DFT results

| Compound | Space group | Method | Unscreened plasma frequency [eV] | vF,rms [×10⁵ m/s] | ρ0λ product [×10⁻¹⁶ Ω m²] | Lowest Drude plasma frequency [eV] | Largest principal plasma frequency [eV] | ρ0λ along the best axis [×10⁻¹⁶ Ω m²] |
|---|---|---|---|---|---|---|---|---|
| PtAuSn2 | P-3m1 | DFT-r2SCAN | 6.36 | 8.55 | 11.3 | 5.50 | 6.75 | 10.4 |